- GeSi₅N₈ in Pm, O-on-N substitution (site 3 of 8), 1 in 16: DFT (r2SCAN) maximum site-projected spin moment 0.148 Bohr magnetons